When tetragonal GeBiGaS4 in I-4m2 (at p = 1 GPa) is calculated with DFT-PBEsol, the density of states within about 0.2 eV of the Fermi level is 0.157 states/eV per atom.
We ran DFT-PBE on tetragonal iridium oxide (IrO2) in P4_2/mnm and found that its density of states within about 0.2 eV of the Fermi level is 0.503 states/eV per atom.
We ran vdW-DF-C09 on hexagonal Zr6FeTe2 in P-62m (biaxial ε∥ = -3%, (0001) plane) and found that its density of states within about 0.2 eV of the Fermi level is 1.051 states/eV per atom.
We ran DFT (r2SCAN) on tetragonal Ni6CuAl in P4/mmm (shear strain of +5.4% between the [001] and [110] directions) and found that its density of states within about 0.2 eV of the Fermi level is 0.824 states/eV per atom, its spin polarisation near the Fermi level is -54.33 % and its largest spin moment on one atom is 0.570 μB.
When MnCoNi2 in F-43m is calculated with optB88-vdW, the density of states within about 0.2 eV of the Fermi level is 1.559 states/eV per atom, the mean Fermi velocity is 1.411 10⁵ m/s, the spin polarisation near the Fermi level is -52.05 % and the largest spin moment on one atom is 3.125 μB.
We ran DFT-PBE on epsilon-ditungsten carbide (biaxial ε∥ = -1.2%, (10-10) plane) and found that its density of states within about 0.2 eV of the Fermi level is 0.558 states/eV per atom.
When orthorhombic triiron boride (Fe3B) in Cmcm (lattice parameters set to Re3B values) is calculated with DFT-PBEsol, the density of states within about 0.2 eV of the Fermi level is 0.772 states/eV per atom, the spin polarisation near the Fermi level is -42.04 % and the largest spin moment on one atom is 2.625 μB.
We ran DFT (r2SCAN) on tetragonal Pb2ZrTaO6 in P4/mmm and found that its density of states within about 0.2 eV of the Fermi level is 0.445 states/eV per atom.